a shorted capacitor of tetragonal (P4mm) PbTiO3 (001) between RuO2-ended SrRuO3(001) electrodes, 17 cation planes thick, ending in PbO, cubic perovskite SrRuO3 strained to fit the film, abrupt single-domain model, with Ca in place of all the outermost cations at its top interface, at the top electrode by spin-polarized r2SCAN+rVV10 on geometries relaxed without spin (remark: the same calculation in r2SCAN+rVV10 missed its lab check; sensitive to spin; a band edge is near the Fermi level in r2SCAN+rVV10, so carriers may spill into the film; includes any change in the interface's bonding) -> Φn(P away from electrode) − Φn(P toward electrode) 1.45 eV